A (110) slab of Sc5RuPd4 (P4/mmm) (film 4.6 angstroms in thickness) was studied in vdW-DF-C09 (remark: doubtful: it includes the strain energy of another functional's geometry), where its surface energy equals 1.73 J/m^2.

Within r²SCAN, the (001) surface of Na2HgF4 (C2/m) (5.1 Å film) is found to have a surface energy of 0.28 J/m^2.